Q: What does HSE06 ΔSCF on r²SCAN geometries give for an Ir interstitial defect (Ir_i) in 4H-silicon carbide (4H polytype, charge -1, atom: Ir with 4 C at 2.02 to 2.24 Å and 6 Si at 2.15 to 2.59 Å, part of the defect) (remark: such values missed their lab check, which had only other elements; the frozen core may make Ir's shifts too large)?
A: The Ir 4f core-level binding energy shift relative to substitutional Ir on the Si site in charge state +1 is -2.97 eV.